DFT results

Formula; Space group; System; Theory; Remark; Surface energy [J/m2]; expt.
ZnS2; Pa-3; (001) surface, 9.0 Å film; MACE-MPA-0 (machine-learned potential); -; 0.21; -
CuPt-ordered In2AsSb; -; (11-20) facet, film 4.5 angstroms in thickness; RPBE; -; 0.24; -
Y2Pd2Pb; P4/mbm; (100) facet, film 11.6 angstroms in thickness; optB88-vdW; doubtful: it includes the strain energy of another functional's geometry; 1.30; -
CuS2; Pnnm; (100) facet, film 11.8 angstroms in thickness; DFT (PBEsol); doubtful: it includes the strain energy of another functional's geometry; 0.59; -
rutile GeO2; -; (001) facet, film 4.3 angstroms in thickness; DFT (PBEsol); -; 2.39; -
Sn; Fm-3m; (111) facet, film 16.4 angstroms in thickness; DFT (PBE); -; 0.30; Sn (phase not stated): mean surface energy = 0.685 J/m² (at high temperature, zero creep)
TaVO5; P21/m; (010) facet, film 9.3 angstroms in thickness; vdW-DF2; doubtful: it includes the strain energy of another functional's geometry; 0.66; -
TiWTe8; P422; (110) facet, film 9.1 angstroms in thickness; DFT (PBEsol); -; 0.24; -
WMo2; Fmmm; (001) surface, 20.2 Å film; DFT (PBE); -; 2.91; -
FeSi; P63/mmc; (10-10) facet, film 4.8 angstroms in thickness; DFT (PBE); -; 1.58; -
RbSbF6; R-3; (11-20) facet, film 11.6 angstroms in thickness; SevenNet-l3i5+D3(BJ) (machine-learned potential); -; 0.19; -
Ta2W3Mo; Cmm2; (010) facet, film 4.5 angstroms in thickness; DFT (PBEsol); -; 3.12; -
trigonal Te; P3221; (0001) surface, 17.9 Å film; DFT (PBEsol); doubtful: it includes the strain energy of another functional's geometry; 0.47; -
Bi2O2Se; I4/mmm; (101) surface, 11.1 Å film; PET-OMat-S (machine-learned potential); -; 0.37; -
FeNiB2; Pmn21; (100) facet, film 9.2 angstroms in thickness; DFT (PBE); doubtful; 2.98; -
NaFeO2; R-3m; (11-20) surface, 5.7 Å film; RPBE; doubtful: it includes the strain energy of another functional's geometry; 0.60; -
NaZnP; P4/nmm; (100) facet, film 12.0 angstroms in thickness; LAK; doubtful: it includes the strain energy of another functional's geometry; 0.58; -
CoNi2Si6; I4/mmm; (100) facet, film 7.6 angstroms in thickness; DFT (PBEsol); -; 1.63; -
Fe2PtPd; Pmmm; (110) surface, 6.6 Å film; DFT (PBE); -; 1.69; -
BaNCSCl; P21/m; (010) facet, film 4.6 angstroms in thickness; PET-OMAD-S+D3(BJ) (machine-learned potential); -; 0.36; -
α-Ti; P63/mmc; (10-10) surface, 5.0 Å film; CHGNet 0.3.0 (machine-learned potential); -; 0.60; Ti (P63/mmc): mean surface energy = 1.7 J/m²
Hf4Al2CN; P-3m1; (11-20) facet, film 6.4 angstroms in thickness; DFT (PBE); doubtful: it includes the strain energy of another functional's geometry; 2.15; -
rock salt TlBr; Fm-3m; (001) facet, film 13.5 angstroms in thickness; r2SCAN+SOC; doubtful: it includes the strain energy of another functional's geometry; 0.09; -
CaCl2; Fm-3m; (111) surface, 11.5 Å film; DFT (r2SCAN); -; 0.21; -
CdZnS2; R3m; (11-20) surface, 8.0 Å film; PBE+D3(BJ); doubtful: it includes the strain energy of another functional's geometry; 0.52; -
Ti3Ag; Pm-3m; (111) facet, film 11.7 angstroms in thickness; EAM (force field); -; 1.20; -
InN; F-43m; (110) facet, film 14.1 angstroms in thickness; BLYP; -; 1.09; -
beta-LiAg; Pm-3m; (110) facet, film 8.8 angstroms in thickness; LDA (VWN); doubtful: it includes the strain energy of another functional's geometry; 0.83; -
PdNiGe2; P21/m; (010) surface, 7.0 Å film; DFT (PBE); -; 1.22; -
B1 YN; -; (110) facet, film 5.2 angstroms in thickness; vdW-DF-C09; doubtful: it includes the strain energy of another functional's geometry; 2.97; -
MoCrSiGe; P21; (001) facet, film 14.5 angstroms in thickness; DFT (PBE); -; 2.19; -
delafossite PtCoO2; -; (11-20) facet, film 4.2 angstroms in thickness; MACE-MPA-0 (machine-learned potential); -; 1.02; -